Calculated properties

## o-hafnium(IV) oxide (Pca2_1), N_O-Ta_Hf, in its lowest form at each charge
DFT-HSE06 results
remark: the supercell may bias an open shell's anisotropy; its two charges lie on unlike sites or axes; not checked against measurements
ε(+1/0) − E_VBM at ΔV/V = -1.5% (hydrostatic): 1.614 eV
ε(+1/0) − E_VBM at ΔV/V = +1.5% (hydrostatic): 1.612 eV
CTL (+1/0) referenced to the valence band edge, -2% in-plane biaxial strain on (001): 1.598 eV
CTL (+1/0) referenced to the valence band edge, +2% in-plane biaxial strain on (001): 1.625 eV
ε(+1/0) − E_VBM under [100] uniaxial stress at -1% strain: 1.595 eV
ε(+1/0) − E_VBM under [100] uniaxial stress at +1% strain: 1.627 eV

## 3C-carborundum (F-43m), vanadium-for-Si substitution, in its lowest form at each charge
DFT-HSE06 results
remark: not checked against measurements
ε(0/-1) − E_VBM at ΔV/V = -1.5% (hydrostatic): 2.146 eV
ε(0/-1) − E_VBM at ΔV/V = +1.5% (hydrostatic): 2.034 eV
ε(0/-1) − E_VBM at +2% (001) biaxial strain, lowest-energy orientation: 1.878 eV
(0/-1) charge transition level above the VBM at -1% strain under uniaxial stress along [110], most favorable defect orientation: 2.062 eV
(0/-1) charge transition level above the VBM at +1% strain under uniaxial stress along [110], most favorable defect orientation: 2.032 eV